DFT results

According to r2SCAN+D3(BJ), monoclinic PtNb₂S₄Se₂ (No. 12) (+1.2% biaxial strain in the (010) plane) has an electronic DOS in a window of about ±0.2 eV centered on the Fermi energy of 0.171 states/eV per atom, an energy difference ΔE with respect to the unstrained lattice of 2.194 meV atom⁻¹ and a mean in-plane stress σ∥ (positive = tensile) of 1.392 GPa.

At the DFT-HSE06 level, Hf2V3Rh (R-3m) (+1% biaxial strain in the (0001) plane) shows an electronic DOS in a window of about ±0.2 eV centered on the Fermi energy of 0.268 states/eV per atom, an energy difference ΔE with respect to the unstrained lattice of 2.614 meV atom⁻¹ and a mean in-plane stress σ∥ (positive = tensile) of 2.643 GPa.

According to DFT-HSE06, tetragonal Ga₂Al₂NAs₃ (No. 115) (+2.25% biaxial strain in the (001) plane, other dimensions held) has a computed lowest direct bandgap of 1.173 eV and a 50th-percentile optical transition energy of 5.074 eV.

According to r2SCAN-L, tetragonal CoNi₅ (No. 123) (+1.5% biaxial strain in the (001) plane, other dimensions held) has an electronic DOS in a window of about ±0.2 eV centered on the Fermi energy of 1.257 states/eV per atom, a near-EF spin polarization of -75.95 % and a largest on-site spin moment of 1.766 μ_B.

At the DFT-r2SCAN level, cubic Fe₄Ti₃Si (No. 229) (at 10 GPa) shows an electronic DOS in a window of about ±0.2 eV centered on the Fermi energy of 0.104 states/eV per atom.

According to PET-OMat-S (machine-learned potential), rhombohedral Ga₄AlN₂P₃ (No. 160) has a formation energy from the elements of -0.3 eV per atom.

At the r2SCAN+rVV10 level, monoclinic Mo₂TaS₆ (No. 12) shows a Mo-site bond length averaged over the 6 nearest neighbours of 2.462 Å.

At the PET-OMat-S (machine-learned potential) level, orthorhombic Li₅Co₂S₄Br (No. 44) shows a Voigt–Reuss–Hill shear modulus of 15.83 GPa, a Hill Young's modulus EH of 40.16 GPa, a VRH Poisson's ratio of 0.268, a longitudinal sound speed in the polycrystalline material of 4.101 km/s, a transverse wave speed cT in a polycrystalline solid of 2.309 km/s and a Debye temperature (elastic) of 298.6 K.

According to DFT-r2SCAN, orthorhombic scandium(III) selenide (Sc₂Se₃) (No. 70) (+1% biaxial strain in the (001) plane) has an energy difference ΔE with respect to the unstrained lattice of 1.513 meV atom⁻¹ and a mean in-plane stress σ∥ (positive = tensile) of 1.068 GPa.

According to DFT-PBEsol, cubic NaTaO3 (Pm-3m) (remark: doubtful) has a hole effective mass (harmonic mean over directions) of 1.608 mₑ.

At the optB88-vdW level, tetragonal MnCu₁₄Sn (No. 123) shows a net spin moment of 0.3 Bohr magnetons per atom.

At the DFT-r2SCAN level, orthorhombic Y₃Fe₃Sn (No. 63) (remark: doubtful; without LO-TO splitting) shows a maximum zone-center phonon frequency (no LO-TO splitting) of 238 cm-1.

At the DFT-PBEsol level, monoclinic ordered Mg₀.₃₇₅Cd₀.₂₅Zn₀.₃₇₅O (No. 8) (at 12 GPa) (remark: doubtful) shows a hole effective mass (harmonic mean over directions) of 0.842 mₑ.

According to DFT-HSE06, RhSeBr (P3m1) has a computed bandgap of 1.8 eV.

According to OFR2, rhombohedral GdCuO₃ (No. 167) has an electronic DOS in a window of about ±0.2 eV centered on the Fermi energy of 0.243 states/eV per atom, a near-EF spin polarization of -2.08 % and a largest on-site spin moment of 6.652 μ_B.

At the DFT-PBEsol level, V3Hf4Ga (Pmmm) shows an electronic DOS in a window of about ±0.2 eV centered on the Fermi energy of 1.411 states/eV per atom, a near-EF spin polarization of -20.22 %, a largest on-site spin moment of 1.490 μ_B, a magnetocrystalline anisotropy energy (positive for an easy axis) of 0.253 meV atom⁻¹ and an E_MCA/V (easy axis positive) of 2.319 MJ/m³.

At the DFT-HSE06 level, In2Ga2ZnCuO8 (Pm) (+2% uniaxial strain along [010], other dimensions held) shows a largest on-site spin moment of 0.771 μ_B.

At the WC level, trigonal MgCdZn₄Se₆ (No. 156) shows a hole effective mass (harmonic mean over directions) of 0.384 mₑ.

At the DFT-HSE06 level, monoclinic SrTaO₂ (No. 12) (on the lattice of CaTaO2) shows an electronic DOS in a window of about ±0.2 eV centered on the Fermi energy of 0.279 states/eV per atom.

According to DFT-r2SCAN, trigonal Ge₂SnS₃ (No. 164) has an average volume per atom of 21 Å³ per atom.

At the PBE0-1/3 level, tetragonal GST124 (GeSb₂Te₄) (No. 119) (remark: doubtful) shows a computed lowest direct bandgap of 1.085 eV.

According to evGW0@r2SCAN, lakargiite (calcium zirconate) has a computed lowest direct bandgap of 6.119 eV.

At the BEEF-vdW level, V5AgC2 (Immm) shows an average volume per atom of 12 Å³ per atom.

According to r2SCAN+D3(BJ), monoclinic C₁₈H₁₀Cl₂N₂O₄ (No. 14) (at 1.5 GPa) has a cell length a of 12.06 Å, a unit-cell edge length b of 3.485 Å, a D_calc of 1.945 g/cm^3, a mean nearest-neighbour distance of 1.200 Å, a distance from carbon to the closest atom in its first coordination shell of 1.077 Å and a maximum first-shell C–neighbour separation r_max of 1.529 Å.

According to DFT-HSE06, monoclinic Fe₃Au₅ (No. 10) (remark: not the ground state) has a computed bandgap of 0.0 eV.

At the HSE06+D3 level, orthorhombic carbon monoxide (CO) (No. 62) (at 1 GPa) (remark: doubtful) shows a hole effective mass (harmonic mean over directions) of 4.147 mₑ.

According to PBEsol+D3(BJ), triclinic C₁₄H₄Se₁₂ (No. 2) (on the lattice of C14H4S12) has a computed bandgap of 0.4 eV.

At the DFT-PBEsol level, Rh8Ni (I4/mmm) shows an average volume per atom of 13 Å³ per atom.

At the DFT-HSE06 level, Cs2LiRhF6 (Fm-3m) (on the lattice of Rb2LiRhF6) shows a mean nearest-neighbour distance of 2.193 Å and a Cs-site bond length averaged over the 12 nearest neighbours of 2.929 Å.

According to DFT-PBEsol, Pb7S3SeTe3 (R3m) (remark: doubtful: the gap is so narrow that the bands may be inverted) has a CBM effective mass of 0.15 mₑ.

At the DFT-PBEsol level, monoclinic Nb₂VSiGe₅ (No. 5) shows an average volume per atom of 15 Å³ per atom.

According to PET-OMat-S (machine-learned potential), Mn2RuGaN (P4/mmm) has a lowest ω_opt(Γ) (< 0 if imaginary) of 112.8 cm-1.